Calculated properties

DFT-PBE gives the (100) surface of Ga2S2Te (I41md) (7.2 Å film) a surface energy of 0.35 J/m². PET-OMat-S (machine-learned potential) gives thortveitite-type Mg₂As₂O₇ (110) (d_slab = 10.2 Å) a surface energy of 0.46 J/m². DFT-PBEsol predicts that NiCdSn₂ (101̄0) (P3̄m1, no. 164) (d_slab = 11.0 Å) has a surface energy of 0.85 J/m². MACE-MPA-0 (machine-learned potential) gives FeCo₆ (112̄0) (R3̄m, no. 166) (d_slab = 6.1 Å) a surface energy of 2.48 J/m². PET-OMat-S (machine-learned potential) gives zinc-blende CdS (110) (d_slab = 8.3 Å) a surface energy of 0.35 J/m². SevenNet-l3i5 (machine-learned potential) predicts that RbK₅Cl₆ (010) (C2/m, no. 12) (d_slab = 13.4 Å) has a surface energy of 0.25 J/m². DFT-PBEsol predicts that chalcopyrite CuTlSe₂ (110) (d_slab = 8.3 Å) has a surface energy of 0.35 J/m². DFT-PBEsol predicts that the (10-10) surface of Li3YBi2 (P-3m1) (4.0 Å film) (remark: doubtful: it includes the strain energy of another functional's geometry) has a surface energy of 0.88 J/m². DFT-PBEsol gives Au₄Al (101̄1) (R3̄m, no. 166) (d_slab = 10.3 Å) a surface energy of 1.02 J/m². rev-vdW-DF2 predicts that B2 WMo (110) (d_slab = 17.8 Å) has a surface energy of 3.40 J/m². DFT-PBEsol predicts that TaNb₂Ru₉ (0001) (P3̄m1, no. 164) (d_slab = 6.7 Å) has a surface energy of 2.68 J/m². DFT-PBEsol predicts that Fe₃Sn (110) (Fm3̄m, no. 225) (d_slab = 6.3 Å) has a surface energy of 1.79 J/m².